DFT results

[rev-vdW-DF2] substitutional Hf at a lattice site 4.0 Å below the ferromagnetic Co(0001) surface (remark: this method missed its lab check on pure metals): substitution energy (Hf taken from solid Hf, Co returned to ferromagnetic solid Co) = -0.03 eV
[dielectric-dependent range-separated hybrid r2SCAN] O2 on S's site in free-standing monolayer 1T-ZrS2 (remark: the defect holds the carrier little better than the perfect sheet does; the same atoms are lower as another defect; one charge is never the lowest in HSE06 (negative U); such values missed their lab check): transition level above valence band (+1/0) = 0.18 eV, transition level below conduction band (+1/0) = 2.68 eV, transition level relative to the vacuum level (+1/0) = -7.33 eV
[r2SCAN+rVV10] SiMe3Cl adsorbed on Si(100)-(2×1), with one F on each dimer atom, coverage 0.85 per nm², intact: deformation energy of the surface = 0.11 eV, deformation energy of the adsorbate = 0.03 eV, interaction energy of the deformed adsorbate and surface = -0.66 eV, nonlocal dispersion term of the adsorption energy = -0.35 eV
[RPBE//rev-vdW-DF2] Al(C2H5)3Br adsorbed on the Al/Sc-terminated Al3Sc(111) surface (remark: the same calculation in rev-vdW-DF2 missed its lab check): formation energy (against Al(s), HBr(g), CH4(g) and H2(g)) = 3.67 eV